[HSE06 on r2SCAN geometries] a-InGaZnO4, O atom (bonded to 1 In and 3 Zn; 3.38 Å from the defect) at an O vacancy (charge +2; the missing O was bonded to 2 Ga and 1 Zn; nearest metals Zn at 1.8 Å, Ga at 2.2 Å, Ga at 2.3 Å, Zn at 2.9 Å and Zn at 3.4 Å) (remark: such values missed their lab check; a learned potential made the glass): ¹⁷O quadrupole coupling C_Q (eQV_zz/h) = -2.58 MHz
[CCSD(T)//ωB97X-D3(BJ)] gas-phase dissociation ZrCp(NH2) → ZrCp + NH2 (remark: not checked against measurements; a ground state's spin is unsure): bond dissociation energy at 0 K = 4.50 eV
[r2SCAN+rVV10] amorphous SiO2 bearing 1.4 free OH groups per nm², ligand transfer O* + TiF4 → O-TiF3* + F*, which hands F to a top Si atom (originally bonded to 4 O), A = 1.45 nm² per surface cell (remark: not checked against measurements; one patch of a glass that a learned potential made; the site is in a strained three-membered ring; the surface is metastable, as it has a lower form): pre-reaction adsorption energy, negative for a bound state = -0.98 eV, reaction energy from the separated reactants to the product = -2.06 eV
[DFT (LDA)] Zr-substituted anatase TiO2 (1 Zr on Ti sites per 8 formula units), film orientation: (101), biaxial strain: 0%, SG: P-42m, axes: ideal anatase cell, T: 0 K, single domain, constant strain (remark: the same calculation in r2SCAN+rVV10 missed its lab check): mean zero-frequency dielectric permittivity ε(0) = 50.4, static relative permittivity along the film normal = 58.1, static εr (E ∥ a) = 63.2, static εr along b = 63.0, c-axis static dielectric constant = 25.1
[ωB97M-V/C-PCM//B3LYP-D4] Si(OH)3–OSi(OH)3 + H2O (aqueous Si–O cleavage assisted by H3PO4, SiO2 cluster model), 3 additional explicit water molecules, 1 M etchant, associative mechanism (remark: this method missed its lab check; in ωB97M-V/SMD it lies below a neighboring minimum, so is no barrier from that side): ΔG‡(TS2, H transfer) measured from the separated reactants at 25 °C = 86.6 kJ mol⁻¹
[B2GP-PLYP-D3(BJ)//ωB97X-D3(BJ)] the gas-phase dissociative ionization e⁻ + GeCl3(dmp) → GeCl3⁺ + dmp + 2 e⁻, dmp: 3-dimethylaminopropyl (remark: not checked against measurements): thermodynamic threshold (T = 0 K) = 11.92 eV
[ωB97X-D3(BJ)] gaseous InMe2(OAc), name: (acetato)dimethylindium: Hirshfeld partial charge on indium = 0.64 e, stockholder (Hirshfeld) charge on each methyl ligand = -0.15 e, Hirshfeld charge on the acetato ligand = -0.33 e
[DFT (r2SCAN)] t-ZrO2, nickel at an interstitial site (remark: a lower state may be missing): unpaired-spin count for q = +3 = 1, unpaired-spin count for q = +2 = 2, unpaired-spin count for q = +1 = 1, unpaired-spin count for q = 0 = 0.0, local magnetic moment on the Ni atom in charge state +3, within its PAW sphere = 0.78 μB, local magnetic moment on the Ni atom in charge state +2, within its PAW sphere = 1.50 μB
[PBEsol ΔSCF on r2SCAN+rVV10 geometries] bare Mo(110) slab, surface Mo atom (bonded to 10 Mo, and to Al of the adsorbate; level with the adsorbate-free surface's top heavy atom; one of 3 alike) beside the adsorbed product of the step AlMe* → Al* + Me* (earlier: AlMe3 monomer dissociates at its bond to Me, then the fragment gives Me to the face), θ = 0.89 nm⁻² (remark: its lab check passed, but had no case like this; the product may have lower forms): Mo 3d5/2 binding energy (referenced to the Fermi level, calibrated to one measured line) = 227.55 eV, Mo 3d5/2 binding energy shift relative to the substrate peak = -0.34 eV
[r2SCAN+rVV10] anatase TiO2 with 1 Y for Ti and 1 Ta for Ti in 8 formula units, lowest arrangement found, stress-free, space group P1 (remark: not checked against measurements): maximum displacement d_max of O from its ideal site = 0.55 Å
[hybrid DFT (HSE06)] beta-Si3N4, antisite silicon on the nitrogen sublattice adjacent to a nitrogen vacancy, on N bonded to 3 Si at 1.74 Å on average and N bonded to 3 Si at 1.74 Å on average, magnetization 0 μB per cell at charge -2 and 1 μB per cell at charge -3 (remark: such values missed their lab check): Franck–Condon relaxation energy in charge state -2 after a vertical transition from charge state -3 = 0.78 eV, Huang–Rhys factor for lattice relaxation after the charge-state change -3 → -2, evaluated in charge state -2 = 14, effective mode energy in charge state -2, one-dimensional -2/-3 configuration coordinate = 45 meV, Franck–Condon relaxation energy in charge state -3 after a vertical transition from charge state -2 = 0.72 eV, Huang–Rhys factor for lattice relaxation after the charge-state change -2 → -3, evaluated in charge state -3 = 13, effective mode energy in charge state -3, one-dimensional -2/-3 configuration coordinate = 44 meV
[RPBE//rev-vdW-DF2] elementary step CCHCHCHCO* + O* → CCHCCHCO* + OH* on Co(0001): barrier height from the separately adsorbed reactants = 1.45 eV
[rev-vdW-DF2//r2SCAN+rVV10] amorphous TiO2 with 4.1 OH/nm², reaction O-H* + HfCl4 → O-HfCl3* + HCl at a full inhibitor layer of butylphosphonic acid (bound by BuPO3H2 + OH* → PC4H10O3* + H2O; 3.4 per nm²), less one molecule per cell,, slab cell with a surface area of 1.46 nm² (remark: not checked against measurements; one patch of a glass that a learned potential made; the reference layer relaxed to a lower form): reaction energy to the fully separated products, referenced to the separated reactants = 1.20 eV
[HSE06 on r2SCAN geometries] Si(100)-(2×1), with one H on each dimer atom, then modified (H replaced by Cl: 0.8 per nm²), recoil ejection of SiCl from the surface, kick along the outward normal to the group SiCl as a whole, which has 3 Si-Si bonds to the surface and whose Si lies 1.94 Å below the highest atom, 1.18 nm² cell at 0 K (remark: the same calculation in r2SCAN missed its lab check on differences between elements' cohesive energies): unrelaxed removal energy of neutral SiCl (all atoms fixed) = 6.48 eV
[optB88-vdW//r2SCAN+rVV10] bare Ru(0001), reaction [C6H6N]* + Ru(cymene)(chd) → [C6H6N]Ru(cymene)* + chd (Ru(cymene)(chd) = (1,3-cyclohexadiene)(p-cymene)ruthenium) at a full inhibitor layer of aniline (bound by aniline → C6H6N* + ½ H2; 1.9 per nm²), 1.57 nm² cell (remark: not checked against measurements; a spectator ligand has slipped on or left its metal): reaction energy to the fully separated products, referenced to the separated reactants = -0.22 eV
[B3LYP-D4/C-PCM] second intermediate in the aqueous cleavage of the Si-Si bond of Si(OH)2-Si on an edge of a ten-atom cage cut from silicon and capped with H, as on a (100) face (a cluster model of silicon) by HF2⁻, 3 further explicit waters, etchant at 1 mol/L, associative path; at this point: with the bond broken and a new group on the center: Si–Si(leaving group) distance = 4.164 Å, silicon–fluorine distance in the new bond = 1.626 Å, new bond–leaving group bond angle = 143 °
[DFT (PBEsol)] hydroxylated α-Al2O3(0001), with 15.3 bridging OH per nm², band of the bend of OH bonded to two Al (the 3rd highest in wavenumber of 3 such; one mode per cell) at the reacting site before the step O-H* + MoCl5 → O-MoCl4* + HCl, 1.4 nm² cell (remark: such values missed their lab check in r2SCAN+rVV10; less sure, as it couples to atoms that were held): harm. freq. = 737 cm-1
[PBE0-D3(BJ)//ωB97X-D3(BJ)] the gas-phase dissociative electron attachment e⁻ + MnCp(OH) → MnCp⁻ + OH (remark: not checked against measurements): thermodynamic threshold (T = 0 K) = 3.50 eV
[RPBE + transition-state theory with r2SCAN vibrations] tetragonal Al2Cu (I4/mcm), 0.2 at.% Al-rich (remark: the same calculation in r2SCAN missed its lab check on diffusion in compounds; a lower path may exist): Ea of Al net-transport diffusivity (not tracer) at 300 °C, ∥ c = 1.08 eV, log₁₀(Dc / cm² s⁻¹) for net Al transport at 100 °C (non-tracer) = -19.5, log₁₀(Dc / cm² s⁻¹) for net Al transport at 300 °C (non-tracer) = -14.3, log₁₀(Dc / cm² s⁻¹) for net Al transport at 400 °C (non-tracer) = -12.9
[HSE06 (relaxed in HSE06) + transition-state theory with r2SCAN prefactors] hydrogen interstitial defect in a-In-Ga-O, In/Ga = 1/1, 180-atom supercell, sample 5 (remark: a learned potential made the glass; the activation energy is too high, to judge by measurements): effective activation energy of defect diffusion, charge state +1, 100 to 400 °C = 1.37 eV, log D0 (base 10, D0 in cm²/s) from the Arrhenius relation D = D0 exp(-Ea/kT), q = +1, 100 to 400 °C = -0.5
[rev-vdW-DF2] C on Sb's site in free-standing monolayer antimonene (buckled honeycomb) (remark: not checked against measurements): formation energy when neutral (from graphite and solid Sb) = 3.37 eV, formation energy when neutral (with Sb from the monolayer itself and the rest from the elements) = 3.57 eV
[DFT (r2SCAN)] V_O near the a-HfO2/a-InGa3Zn2O8 interface, 4-coordinated site (all Hf) in amorphous HfO2, 5.5 Å away from interface 2 (remark: one site in one model; one charge is only metastable; the same calculation in HSE06 missed its lab check): ε(+1/0) − E_VBM, a-InGa3Zn2O8 = 2.81 eV
[r2SCAN+rVV10] wurtzite Al0.67Sc0.33N containing 8.33 at.% boron relative to total cations, (0001) thin film under +1% biaxial strain, one quasirandom Al28Sc16B4N48 supercell (remark: not checked against measurements): a-axis length = 3.278 Å, unit-cell edge c = 4.856 Å
[B2GP-PLYP-D3(BJ)//ωB97X-D3(BJ)] NH2⁻ formation from gaseous MoF2(NH2) by electron-induced ion-pair dissociation, leaving MoF2⁺ (remark: not checked against measurements): thermodynamic threshold (T = 0 K) = 11.88 eV
[PBE0-D3(BJ)/SMD//B3LYP-D4] the aqueous reaction HCl + GeCl2(OH)(OGeH3) → GeH3(OH) + GeCl3(OH), undissociated molecules at 1 mol/L in pure water, no explicit solvent (remark: checked against only a few measurements): ΔG_rxn at 25 °C = -23.9 kJ mol⁻¹
[r2SCAN-D4//ωB97X-D3(BJ)] gas-phase ion-pair formation e⁻ + Ni(CO)(CNMe) → Ni(CNMe)⁻ + CO⁺ + e⁻, CNMe: methyl isocyanide (remark: not checked against measurements; the double hybrid and the other functionals disagree): thermodynamic threshold (T = 0 K) = 15.86 eV
[HSE06-D3(BJ)//r2SCAN+rVV10] 4H-SiC(0001), with one OH on each top Si atom, etch step (*C)3Si(OH) + HCl(g) → (*C)3SiCl + H2O(g) (HCl replacing OH), 0.98 nm² cell (remark: not checked against measurements; on the hexagonally stacked one of this polytype's two terraces): pre-reaction adsorption energy (negative = favorable) = -0.33 eV, E_rxn (non-interacting products minus non-interacting reactants) = 0.30 eV, E(adsorbed products) − E(separated reactants) = -0.15 eV, desorption energy E_des of the volatile product = 0.44 eV
[harmonic transition-state theory on r2SCAN+rVV10//rev-vdW-DF2] elementary step H* + Ru(CH3CH(CH2)CH3)Cl(CO)3* → CH3CH(CH3)CH3* + RuCl(CO)3* on RuAl(100) (Al termination) (remark: the same calculation in rev-vdW-DF2 missed its lab check on barriers): log10 k_fwd (s⁻¹ per site, unit coverages) at 200 °C = -3.9, log10 k_fwd (s⁻¹ per site, unit coverages) at 300 °C = -0.8, log10 k_fwd (s⁻¹ per site, unit coverages) at 400 °C = 1.3, log10 of the site-normalized backward rate constant in s⁻¹ at unit coverages, 300 °C = -10.6
[r2SCAN+rVV10] Si40C44H60 model of a-SiC:H at 42 at% H, reaction Si-CH3 + HF → Si-F + CH4 of one molecule with one Si-CH3 bond, at one 1.88 Å bond picked for a low transition state, with the attacked Si bonded to 2 C and 2 Si, and the leaving C to 3 H and 1 Si at angles of 108°, 109° and 114° to the bond (remark: barely checked against measurements; the glass is a bond-switching model; probably about 0.2 eV too low, to judge by coupled cluster on molecules): transition state energy ETS (referenced to the free gas and pristine glass) = 1.19 eV, reaction barrier measured from the molecule's most stable state beside the bond = 1.42 eV
[HSE06 ΔSCF] amorphous Al2O3 on amorphous SiO2, Si atom (bonded to 4 O at 1.58 to 1.78 Å; 2.9 Å from the defect's centre; 0.5 Å into the amorphous SiO2 from the interface) at an O vacancy (charge +2; 1.7 Å into the amorphous SiO2 from the interface) in a stack (remark: atoms' shifts narrowly missed their lab check; one small model of the interface; atoms move off their sites; not converged with the cell's size; the frozen core made Si's shifts 12% too large in test molecules): Si 2p core-level shift relative to the same atom in the defect-free structure = 1.94 eV
[PBEsol on rescaled r2SCAN geometries] tetragonal WSi2 (I4/mmm), unsupported nanowire of diameter 0.77 nm with its axis along [001], made, wire stoichiometry W9Si18, 27 atoms in the 1D unit cell, temperature 300 K, axial current flow (remark: not checked against measurements; the k-mesh may miscount a channel; run without spin, though it may be magnetic): ballistic conductance at -0.2 eV relative to the Fermi level = 6.94 G₀, ballistic conductance at -0.1 eV relative to the Fermi level = 8.10 G₀, ballistic conductance at +0.1 eV relative to the Fermi level = 5.28 G₀, ballistic conductance at +0.2 eV relative to the Fermi level = 4.44 G₀
[ωB97M-V//ωB97X-D3(BJ)] gas-phase complex formed between MoO2I2 and CH3OH prior to the addition step that gives MoO(CH3O)(OH)I2, S = 0 (remark: not checked against measurements): H_rel (298 K, separated reactants as zero) = -45.8 kJ mol⁻¹